DFT (PBE) run on MgZn2O3 (P3m1, #156), P3m1 site ordering, fraction of unlike pairs = 33% finished: energy relative to the P63mc order = -0.259 meV/atom
DFT (PBE) run on ZrSiC2 (P3m1, #156), P3m1 site ordering, fraction of unlike pairs = 38% finished: energy relative to the P63mc order = -14.27 meV/atom